DFT results

formula  symmetry  functional  remark  ΔE_f [eV atom⁻¹]
La4Y2Sb3P  Amm2  r²SCAN  -  -1.27
LiSrMgSiN3  C2/m  PBEsol  -  -1.10
ZrVSb  I4/mmm  BLYP  doubtful: it includes the strain energy of another functional's geometry  -0.26
MgZn3Ag2F10  Cm  PET-MAD-S 1.6 (machine-learned potential)  -  -2.46